DFT results

InGaZnO4 in a low-density amorphous state at 5.24 g/cm³, O atom (bonded to 3 Ga at 1.85 to 1.86 Å), defect-free, quenched sample 3 by r²SCAN with semicore states (remark: such values missed their lab check; a learned potential made the glass) -> quadrupole coupling C_Q of ¹⁷O 5.37 MHz